DFT results

TiNbMo$_2$ (space group Pm, monoclinic) | vdW-DF-cx | density of states within about 0.2 eV of the Fermi energy 1.048 states/eV per atom | Fermi velocity averaged over the Fermi surface 3.981 10⁵ m/s
Pd$_4$Se (space group P$\bar{4}$2$_1$c, tetragonal), +2.4% [001] uniaxial strain | PET-OMAD-S (machine-learned potential) | strain energy 2.084 meV atom⁻¹ | σ (uniaxial, tension positive) 1.713 GPa
Sr$_2$Li$_2$MgO$_2$Se$_2$ (space group I4/mmm, tetragonal) | MACE-MPA-0+D3(BJ) (machine-learned potential) (remark: without LO-TO splitting) | highest-frequency Γ mode without LO–TO splitting 576 cm^-1
KRbLaYTe4 (space group P2/m), -1.6% biaxial strain in the (001) plane | hybrid DFT (HSE06) | longest La–neighbour distance in the first coordination sphere 3.209 Å | strain perpendicular to the (001) plane 1.229 %
VMoIrCu (space group Pmmm, orthorhombic) | HSEsol | computed energy band gap 0.0 eV
WRuCoNi (space group Pmmm, orthorhombic) | MS-B86bl | density of states within about 0.2 eV of the Fermi energy 0.604 states/eV per atom | Fermi velocity averaged over the Fermi surface 3.522 10⁵ m/s | spin polarization around the Fermi energy 18.82 % | maximum spin magnetic moment on a single atom 1.028 Bohr magnetons
Ti$_3$RuPd$_4$ (space group P4/mmm, tetragonal) | r2SCAN+D3(BJ)-ATM | V/N 15 Å^3/atom
Cs$_2$MgCl$_4$ (space group I4/mmm, tetragonal) | HSE06+BSE | ground-state direct-exciton binding energy 0.926 eV | lowest optically allowed excitonic transition energy 5.425 eV | refractive index at 589 nm including excitonic effects 1.794
TaWMo$_2$P$_4$ (space group Pmm2, orthorhombic) | DFT (r2SCAN) | ΔH$_f$ -0.7 eV per atom
V$_2$CGe (space group R3m, rhombohedral) | DFT-LDA | density of states within about 0.2 eV of the Fermi energy 0.676 states/eV per atom | Fermi velocity averaged over the Fermi surface 3.035 10⁵ m/s
ScPdCu$_3$Ni (space group R3m, rhombohedral) | DFT (PBEsol) | polycrystalline longitudinal sound velocity 5.506 km/s | polycrystalline shear wave velocity 2.922 km/s | Debye temperature (elastic) 413.8 K
HfTiW$_4$ (space group F$\bar{4}$3m, cubic) | WC (remark: doubtful: it includes the strain energy of another functional's geometry) | ΔH$_f$ -0.1 eV per atom
Be2CuGaSe4 (space group I-42m) | DFT (r2SCAN) | ΔH$_f$ -0.7 eV per atom
Sc$_2$InGa$_2$N$_5$ (space group C2/m, monoclinic) | PET-MAD-S 1.6 (machine-learned potential) | V/N 11 Å^3/atom
CaLa$_2$Cu (space group P4mm, tetragonal) | DFT (PBEsol) | single-crystal elastic constant C13 19.89 GPa | single-crystal elastic constant C33 41.68 GPa | single-crystal elastic constant C44 21.76 GPa | Drude ħω_p (rms average over x, y and z) 3.510 eV | intraband plasma energy for polarisation parallel to the basal plane 3.665 eV | ħω_p,c 3.176 eV
Hg$_3$MgSeTe$_3$ (space group Pmm2, orthorhombic) | PET-MAD-S 1.6+D3(BJ) (machine-learned potential) | Hill-averaged shear modulus G$_H$ 11.41 GPa | E$_{Hill}$ 31.35 GPa | Poisson's ratio (Voigt–Reuss–Hill average) 0.374 | polycrystalline longitudinal sound velocity 2.875 km/s | polycrystalline shear wave velocity 1.291 km/s | Debye temperature (elastic) 135.2 K
TiGeTe (space group P4/nmm, tetragonal), fixed HfGeTe cell | hybrid DFT (HSE06) | density of states within about 0.2 eV of the Fermi energy 0.206 states/eV per atom
MgRuO$_4$ (space group Pnc2, orthorhombic), (001) plane strained biaxially by +1.6% | DFT (r2SCAN) | density of states within about 0.4 eV of the Fermi energy 0.621 states/eV per atom | strain energy 3.494 meV atom⁻¹ | ⟨σ$_∥$⟩ (tension positive) 3.315 GPa
InGaAl₂P₄ (space group I-4, No. 82) | DFT (r2SCAN) | V/N 22 Å^3/atom
K$_3$P (space group P6$_3$/mmc, hexagonal), (0001) plane strained biaxially by +2.4% | hybrid DFT (HSE06) | computed direct band gap 0.780 eV
La2AgAu (space group R3m) | DFT (PBEsol) (remark: without LO-TO splitting) | highest-frequency Γ mode without LO–TO splitting 116 cm^-1
Be$_2$Si$_2$Bi$_3$Sb (space group C2, monoclinic) | DFT (r2SCAN) (remark: doubtful) | static dielectric constant 16
Cd$_3$Pt$_4$In (space group I4/mmm, tetragonal) | optB86b-vdW | density of states within about 0.2 eV of the Fermi energy 0.263 states/eV per atom
Sr2Pd (space group I4/mmm) | DFT (r2SCAN) | phonon-limited basal-plane resistivity at room temperature 24.71 μΩ cm | ρ$_{ph}$(300 K) along c 13.97 μΩ cm | e-ph coupling constant 0.269 | electron mean free path at room temperature 18.30 nm